DFT results

HSE06 ΔSCF on r²SCAN geometries gives F incorporated on the O sublattice paired with F incorporated on the O sublattice (FO–FO) in wurtzite BeO (charge 0, atom: Be with 1 F at 1.53 Å, 2 O at 1.63 to 1.68 Å and 1 Be at 2.16 Å, 1.4 Å from the defect) (remark: such values missed their lab check, which had only other elements) a change in beryllium 1s binding energy from its perfect-crystal value of -0.88 eV.